Simulation summary

crystal, symmetry, system, functional, remark, result
Sn3Zr2S3Se7, Cm, "neutral F interstitial (F_i), 30-atom cell", r²SCAN+D3(BJ), -, largest shift of a host atom 2.119 Å
Ga2Co, P2_1/m, "Cd incorporated on the Ga sublattice (Cd_Ga) (11-fold site), 1 in 24", optB88-vdW, -, density of states within about 0.4 eV of the Fermi level 0.448 states/eV per atom
ZnAgSc4, P4/mmm, -, PBEsol, -, bulk modulus 71 GPa
AgPd14Cr, P4/mmm, "neutral vacancy on the Pd sublattice (V_Pd) (site 4 of 5), 32-atom cell, from the pure elements", SCAN+rVV10, doubtful: it includes the strain energy of another functional's geometry, defect formation energy 1.27 eV
La2Y4Sn3O2, I4/mmm, "(101) surface, 4.6 Å film", HISS, -, computed band gap 0.00 eV
Pt4VTa3, Fmm2, -, r²SCAN, -, density 18.07 g/cm³; mean distance to the nearest neighbour 2.757 Å; lattice constant a 5.524 Å; lattice constant b 9.213 Å; lattice constant c 9.925 Å; mean distance from V to its 12 nearest neighbours 2.812 Å
SnGe4Si9, R3m, -, r²SCAN, -, density of states within about 0.4 eV of the Fermi level 0.066 states/eV per atom
AgAu3, I4/mmm, "(100)-oriented surface, 8.1 Å film", PBEsol, doubtful, density of states within about 0.2 eV of the Fermi level 0.328 states/eV per atom
PdEuP, P6_3/mmc, "(11-20)-oriented surface, 6.2 Å film", HSE06, "doubtful: the cells may be in different spin or electronic states, so their differences needn't come from the stated change", density of states within about 0.2 eV of the Fermi level 0.512 states/eV per atom; spin polarisation near the Fermi level 59.15 %
SnSrS2, P2_1/m, "(010)-oriented surface, 10.4 Å film", optB86b-vdW, -, computed smallest direct gap 0.819 eV
ZnCo2O4, I41/amd, "Ni substituting for Co, 1 in 8", r²SCAN, -, net spin moment of the cell 1 μB; largest spin moment on one atom 1.042 μB
CdK2O2, Pbcn, "(010)-oriented surface, 6.1 Å film", LDA, "doubtful: the cells may differ in a second way, such as a distortion that only some of them made, so their differences needn't come from the stated change", electron affinity 1.75 eV
ordered Hf0.5Ti0.5NbO4, Cmm2, -, MACE-MPA-0 (machine-learned potential), -, lowest optical phonon at the zone centre (negative if imaginary) 74.44 cm⁻¹
NbLiO3, Pm, "Re incorporated on the Nb sublattice (Re_Nb), 1 in 6", r²SCAN, doubtful: two programs disagree under PBEsol, substitution energy 5.29 eV
ThS2, Fm-3m, "neutral S vacancy, 48-atom cell, S-rich", LDA, doubtful: it includes the strain energy of another functional's geometry, defect formation energy 4.49 eV
Zn3Sr2As2O2, I4/mmm, "(100)-oriented surface, 8.1 Å film", PBEsol, -, ionization potential 3.81 eV
Ca2LaAu2, -, "(101) film, about 8 Å thick (on the ordered crystal's own axes), with Mg for the outermost Ca", r²SCAN, -, work function 3.07 eV
ordered In0.2Ga0.8P0.2Sb0.8, R3m, -, HSE06, -, computed band gap 0.00 eV
Ti2VMoC4, R3m, "W substituting for V, 1 in 4", PBEsol, -, substitution energy 0.78 eV
LaRu2Ga2B, P4/mmm, "Li substituting for Ga, 1 in 8", TM, doubtful: it includes the strain energy of another functional's geometry, substitution energy 1.58 eV
U2N2Te, I4/mmm, "(101)-oriented surface, 11.0 Å film", PBEsol, -, computed band gap 0.00 eV
Ca4Ag2Ga, R-3m, -, r²SCAN, -, lattice constant a 5.190 Å; lattice constant c 25.21 Å; density 3.776 g/cm³; mean distance to the nearest neighbour 3.120 Å; shortest distance between two atoms 3.108 Å
Ga3PtNb2, P6_3/mmc, -, LDA (VWN), -, density of states within about 0.4 eV of the Fermi level 0.386 states/eV per atom
4Hb-TaS2, P63/mmc, "Al substituting for Ta (site 1 of 2), 1 in 12", r²SCAN+SOC, doubtful: it includes the strain energy of another functional's geometry, substitution energy 0.72 eV